Compound & Symmetry & Theory & Result & experiment \\
\hline
K3Li2RuF9 & P-3m1 & DFT-r2SCAN & Curie–Weiss temperature -1.5 K & - \\
CdInSbTe & R3m & r2SCAN+rVV10 & incompressibility 44 GPa & - \\
ScNiAs & Pnma & DFT-r2SCAN & second-order elastic constant C44 82.3 GPa; second-order elastic constant C55 73.7 GPa; second-order elastic constant C66 81.8 GPa & - \\
RbBiCuCl6 & C2 & r2SCAN+rVV10 & μ_Cu 0.60 Bohr magnetons & - \\
TaNbZn & Cmmm & DFT-r2SCAN & bare plasma frequency ω_pl 3.97 eV; root-mean-square Fermi velocity 4.35 ×10⁵ m/s; electrical resistivity times electron MFP 14.6 ×10⁻¹⁶ Ω m²; lowest Drude plasma frequency 3.77 eV; maximum plasma frequency 4.15 eV; ρ_0λ along the best axis 12.3 ×10⁻¹⁶ Ω m² & - \\
In(NH3)(NH2)F2 & P21/c & r2SCAN+rVV10 & average Bader volume of In 12.4 Å³; average Bader volume of N 15.5 Å³; average Bader volume of H 3.0 Å³; average Bader volume of F 14.6 Å³ & - \\
Ba5Ge2Bi & I4/mcm & DFT-r2SCAN & per-atom electron population of the occupied Bi(6s) states 1.9; occupied Bi 6s band centre relative to E_F -10.52 eV; per-atom electron population of the occupied Bi(6p) states 4.9; occupied Bi 6p band centre relative to E_F -2.08 eV & - \\
Rb2LiRh3F12 & R-3m & DFT-r2SCAN & per-atom electron population of the occupied Rb(4p) states 6.0; centre of gravity of the occupied Rb 4p states with respect to the top of the valence band -9.45 eV; per-atom electron population of the occupied Rh(4d) states 7.1; centre of gravity of the occupied Rh 4d states with respect to the top of the valence band -2.04 eV; per-atom electron population of the occupied F(2p) states 5.6; centre of gravity of the occupied F 2p states with respect to the top of the valence band -4.35 eV & - \\
ZnRh3O6 & Cmmm & DFT-r2SCAN & μ_0M 0.029 T; spin polarisation at the Fermi level -51 % & - \\
KC6HO4Cl2·2H2O & P21/c & r2SCAN+rVV10 & m_h* (∥ c) 1.9 m0; effective mass of holes in the b direction 20 m0; effective hole mass m_h along the reciprocal axis a* 42 m0 & - \\
Sc3AlSi2 & Immm & DFT-r2SCAN & wavelength of the reflectance dip 510 nm; reflectance at the dip 41 % & - \\
Zr2Pd2GaBi & I-42d & DFT-r2SCAN & average Bader volume of Zr 15.6 Å³; average Bader volume of Pd 23.2 Å³; average Bader volume of Ga 19.9 Å³; average Bader volume of Bi 28.7 Å³ & - \\
MgZr4Zn5 & P4/mmm & DFT-r2SCAN & orbital-resolved DOS at E_F for Zr 4d (eV⁻¹ per Zr atom) 0.64; orbital-resolved DOS at E_F for Zn 3d (eV⁻¹ per Zn atom) 0.008 & - \\
NbFe4B2 & Cmmm & DFT-r2SCAN & orbital-resolved DOS at E_F for Nb 4d (eV⁻¹ per Nb atom) 0.49; orbital-resolved DOS at E_F for Fe 3d (eV⁻¹ per Fe atom) 0.39; orbital-resolved DOS at E_F for B 2p (eV⁻¹ per B atom) 0.12 & - \\
YAu4Zn3 & R-3m & DFT-r2SCAN & unscreened Drude plasma energy 6.40 eV; smallest principal Drude plasma energy ħω_p 4.91 eV; first (lowest) plasmon energy 12.09 eV; plasmonic figure of merit −ε′/ε″ at 633 nm 1.2; total solar absorptance of an opaque surface 26 %; daylight transmittance of a 10 nm film 30 % & - \\
Sc2Rh6C & Fm-3m & DFT-r2SCAN & average partial charge on scandium by Bader partitioning 1.63 e; average partial charge on rhodium by Bader partitioning -0.43 e; average partial charge on carbon by Bader partitioning -0.67 e & - \\
Zn2SnTe4 & P-42m & r2SCAN+rVV10 & DOS(E_F) 0.005 per eV per atom & - \\
RbKRuF6 & P312 & DFT-r2SCAN & per-atom electron population of the occupied Rb(4p) states 6.0; centre of gravity of the occupied Rb 4p states with respect to the top of the valence band -9.94 eV; per-atom electron population of the occupied K(3p) states 6.0; centre of gravity of the occupied K 3p states with respect to the top of the valence band -12.57 eV; per-atom electron population of the occupied Ru(4d) states 5.6; centre of gravity of the occupied Ru 4d states with respect to the top of the valence band -4.11 eV & - \\
Ba3Rh2In3 & Cmcm & DFT-r2SCAN & ε_2 at 3 eV excluding the intraband (Drude) term 7.4; ε_2 at 5 eV excluding the intraband (Drude) term 3.6 & - \\
Cu3NbO4 & I-42m & DFT-r2SCAN & real part ε_1 of the complex permittivity for 633 nm light 11; ε″(633 nm) 1.6 & - \\
Ti4Se5S & C2/m & DFT-r2SCAN & total magnetic moment per atom 0.00 μB/atom & - \\
manganese(IV) oxide & R-3m & r2SCAN+U+rVV10 shifted to the HSE06 gap & n(E ⊥ c) at 589 nm 2.68; refractive index n_c at 589 nm 2.11 & MnO2 (phase not stated): refractive index 2.4 \\
Sn4SbAsTe2 & P2/m & r2SCAN+rVV10 & DOS(E_F) 0.56 per eV per atom & - \\
V2InC & P63/mmc & DFT-r2SCAN & second-order elastic constant C11 320 GPa; second-order elastic constant C12 84.3 GPa; second-order elastic constant C13 98.8 GPa; second-order elastic constant C33 294 GPa; second-order elastic constant C44 115 GPa & - \\
ScGeSe & P4/nmm & DFT-r2SCAN & average Bader volume of Sc 11.0 Å³; average Bader volume of Ge 21.5 Å³; average Bader volume of Se 26.4 Å³ & - \\
Y2RuPtAl4 & Amm2 & DFT-r2SCAN & nearest-neighbour Ru–Al distance 2.55 Å; nearest-neighbour Pt–Al distance 2.56 Å; nearest-neighbour Y–Ru distance 2.82 Å; nearest-neighbour Y–Pt distance 2.88 Å & - \\
ScCu9Sn2 & R-3m & DFT-r2SCAN & shortest Cu–Cu distance 2.46 Å; nearest-neighbour Cu–Sn distance 2.81 Å; nearest-neighbour Sc–Cu distance 2.86 Å & - \\
6H-Ba3SmRu2O9 & - & DFT-r2SCAN & m_h (∥ ab) 12 m0; m_h* (∥ c) 14 m0 & - \\
Sr2Ag2Au & C2/m & DFT-r2SCAN & average partial charge on strontium by Bader partitioning 1.36 e; average partial charge on silver by Bader partitioning -0.82 e; average partial charge on gold by Bader partitioning -1.08 e & - \\
KCdPuTe3 & Cmcm & r2SCAN+rVV10 & nearest-neighbour Cd–Te distance 2.79 Å; nearest-neighbour Pu–Te distance 3.16 Å; nearest-neighbour K–Te distance 3.54 Å & - \\
C10H6F4O4 & P21/c & r2SCAN+rVV10 & hull distance 318 meV/atom; cohesive energy E_c 5.07 eV/atom; density ρ 1.87 g/cm3 & - \\
LaSiO3F & P-62c & DFT-r2SCAN & bulk-to-shear modulus ratio 2.41; speed of longitudinal sound waves 5.98 km s⁻¹; S-wave velocity V_S 3.09 km s⁻¹; average elastic wave velocity v_m 3.46 km s⁻¹; Debye temperature θ_D 437 K; lower limit of lattice thermal conductivity 1.2 W m⁻¹ K⁻¹ & - \\